α-cristobalite SiO2(101) with 4.9 single silanols per nm², band of the O-H stretch of weakly hydrogen-bonded OH bonded to Si (the higher in wavenumber of 2 such; 2 modes per cell) at the reacting site before the step O-H* + Si(nPr)(OMe)3 → O-Si(OMe)3* + C3H8, 1.6 nm² cell by rev-vdW-DF2 (remark: not checked against measurements) → integrated IR absorption intensity per cell, polarised along the surface normal 4.5 km/mol
H-terminated Si(110) (apart from the reaction site), band of the bend of SiH bonded to Ge and two Si (2 modes per cell) beside the reacting site before the step AsH3(g) → AsH2* + H* (at two bonded surface atoms (bare Ge and bare Ge)), A_cell = 1.3 nm² by DFT-PBEsol (remark: not checked against measurements) → integrated IR absorption intensity per cell, polarised along the surface normal 1.1 km/mol